According to CHGNet 0.3.0 (machine-learned potential), SrCo2O3 (Cmmm) (+1.6% biaxial strain in the (010) plane, other dimensions held) (remark: doubtful: it relaxed to a cell whose proportions differ from the given one's by over 8%) has an elastic strain energy of 2.083 meV per atom and an average of the two in-plane principal stresses (tension taken as positive) of 1.241 GPa. According to PBEsol, rhombohedral CdHgAsI (R3m) (+1.5% biaxial strain in the (11-20) plane) has an elastic strain energy of 1.858 meV per atom and an average of the two in-plane principal stresses (tension taken as positive) of 0.635 GPa. At the LDA level, SnPbSeTe (R3m) (-1.2% uniaxial strain along [0001]) shows an elastic strain energy of 0.589 meV per atom and a uniaxial stress (+ tensile, − compressive) of -0.558 GPa. According to LAK, cubic KNbO3 (potassium niobate) (Pm-3m) (-2% biaxial strain in the (001) plane) has an elastic strain energy of 16.72 meV per atom and an average of the two in-plane principal stresses (tension taken as positive) of -10.20 GPa.